Calculated properties

Within r2SCAN+rVV10, VO(S2O7)(SO4) (P-1) is found to have a mean electron effective mass of 28.00 m_e.
Within r2SCAN+U, Cs3Hg2NiF9 (P-3m1) is found to have a mean Bader basin volume (Cs) of 30.9 Å³, a mean Bader basin volume (Hg) of 17.4 Å³, a mean Bader basin volume (Ni) of 8.9 Å³ and a mean Bader basin volume (F) of 13.9 Å³.
Y5O4(SeO3)2Br3 (C2/m) was studied in r2SCAN, where its electron density of states mass equals 3.3 m_e, its effective density of conduction states at 300 K equals 1.5e+20 per cm³, its distance to the next conduction band equals 0.21 eV, its hole mass equals 7.2 m_e, its hole density of states mass equals 9.9 m_e and its effective density of valence states at 300 K equals 7.8e+20 per cm³.
Within r2SCAN, ScB2C (Pbam) is found to have a resistivity times mean free path along worst axis of 27.5 ×10⁻¹⁶ Ω m².